formula & system & theory & remark & result \\
\hline
bare Ti(0001) substrate & ordered monolayer of the phosphonic acid C12H27O3P (R-PO(OH)2 → RPO3H* + ½ H2, R = dodecyl), 3.37 molecules/nm², 1 per cell & rev-vdW-DF2 & this kind of calculation missed its lab check; r2SCAN+rVV10's magnetism here may be an artefact; without spin, though the layer may be magnetic & monolayer thickness (from the uncoated surface's top atom to the molecules', not counting H) 12.4 Å \\
Y-doped layered hexagonal AlN (8.33% of cation sites, layers held flat) & +1% biaxial strain relative to the wurtzite phase's (0001) plane, one Al$_{44}$Y$_4$N$_{48}$ SQS cell & r2SCAN+rVV10 & - & volume per cation site 19.75 Å³; c/a ratio 1.395; mean in-plane stress (positive if tensile) -23.6 GPa \\
the reaction Hf(NH2)CpCl2* → HfCpCl2* + NH2* on Hf/N-terminated HfN(100) & - & rev-vdW-DF2 & this method missed its lab check & activation barrier from the adsorbed reactant 0.87 eV \\
In dangling bond (backed by two As and two O) with Si in place of the In near the interface of Al2O3 on In-terminated InAs(001) & 1.0 Å below interface 1 on the InAs side, top Al$_2$O$_3$/cation-terminated InAs(001) interface & DFT (r2SCAN) & one site in one model; shallow levels aren't counted & stable charge across the gap of InAs 1 e \\